Computed values

With GGA-PBEsol, we obtain for Tl2InI3 in Cmmm (at 4.5 GPa) a longest I–X distance (X = first-shell neighbor) of 3.423 Å and a relative volume variation of -12.81 %.